Calculated properties

* ordered Hg0.5Zn0.5Se0.5Te0.25S0.25 (P3m1), m/n superlattice, m = 1, n = 1: PET-OMat-S+D3(BJ) (machine-learned potential) elastic constant C44 15.15 GPa, Poisson's ratio (Hill average) 0.357, longitudinal speed of sound in a polycrystal 3.316 km/s, transverse speed of sound in a polycrystal 1.562 km/s, elastic Debye temperature 176.0 K
* MoSSe, freestanding sheet, bilayer, one layer rotated by 180°, Se directly above S: DFT-PBEsol (remark: doubtful) ionization energy 6.08 eV